Within r2SCAN ΔSCF on r2SCAN+rVV10 geometries, a surface Ge atom (bonded to H and 2 Ge, and to F of the adsorbate; 1.5 Å below the adsorbate-free surface's top heavy atom) beside reacted XeF2 (split into Xe (with no bond to the surface) and 2 × F (on Ge)) on OH- and H-passivated Ge(100)-2×1 (one of each per dimer, OH lining one side of the row and H the other) (coverage 0.78 per nm²) (remark: its lab check passed, but had no case like this; a 3p hole stands in for the 3d one; other products may be lower) is found to have a core-level Ge 3d5/2 binding energy (from the vacuum level of the adsorbate-free surface, calibrated to one measured line) of 34.73 eV, a core-level Ge 3d5/2 binding-energy shift (relative to the substrate's own line) of 0.89 eV, an initial-state part of the Ge 3d5/2 shift (relative to the substrate's own line) of 0.37 eV and a final-state (screening) part of the Ge 3d5/2 shift (relative to the substrate's own line) of 0.52 eV.

Within r2SCAN ΔSCF on r2SCAN+rVV10 geometries, a Ge atom (bonded to 4 N) of intact adsorbed Ge(NMe2)4 on bare Cu(111) (coverage 1.14 per nm²) (remark: its lab check passed, but had no case like this; a 3p hole stands in for the 3d one; the hole is probably overscreened in this small cell) is found to have a core-level Ge 3d5/2 binding energy (from the Fermi level, calibrated to one measured line) of 31.78 eV.

A surface Ge atom (bonded to Si and 2 Ge, and to O of the adsorbate; 0.6 Å below the adsorbate-free surface's top heavy atom) beside intact adsorbed O2 on clean Si₀.₅Ge₀.₅(100)-p(2×2) with buckled dimers (coverage 0.82 per nm²) was studied in HSE06 ΔSCF on r2SCAN+rVV10 geometries (remark: one random arrangement of the alloy; a 3p hole stands in for the 3d one; at best metastable, as a reacted form is lower), where its core-level Ge 3d5/2 binding energy (from the vacuum level of the adsorbate-free surface, calibrated to one measured line) equals 34.37 eV and its core-level Ge 3d5/2 binding-energy shift (relative to the substrate's own line) equals 0.43 eV.

A Ge atom (bonded to 4 Co of the surface) of reacted GeCl4 (split into Ge (on Co) and 4 × Cl (on Co)) on clean Co(0001) surface (coverage 1.19 per nm²) was studied in PBEsol ΔSCF on r2SCAN+rVV10 geometries (remark: its lab check passed, but had no case like this; a 3p hole stands in for the 3d one; other products may be lower), where its core-level Ge 3d5/2 binding energy (from the Fermi level, calibrated to one measured line) equals 28.67 eV.

A Ge atom (bonded to 4 Cl, and to Ir of the surface) of intact adsorbed GeCl4 on clean Ir(111) surface (coverage 0.98 per nm²) was studied in RPBE ΔSCF on r2SCAN+rVV10 geometries (remark: its lab check passed, but had no case like this; partly dissociated, with a bond stretched by over 18%; a 3p hole stands in for the 3d one; at best metastable, as a reacted form is lower), where its core-level Ge 3d5/2 binding energy (from the Fermi level, calibrated to one measured line) equals 30.23 eV.